Computed values

RuCo2Cu (space group I-4m2, no. 119)
functional: DFT-PBEsol
remark: doubtful: a reported test of magnetic order or of stability may not show what is said of it
net magnetic moment μ: 0.09 μB per atom